DFT results

| compound | system | functional | remark | Schottky barrier height for electrons [eV] | p-type SBH [eV] |
|---|---|---|---|---|---|
| interfacial Cl interstitial, NiSi2(001) on Si(001) | 1.69×10¹⁴ cm⁻² | hybrid DFT (HSE06) | another sort of site lies lower; a lone dopant may differ; an idealized interface; the same calculation in r2SCAN failed its lab check | 0.62 | 0.53 |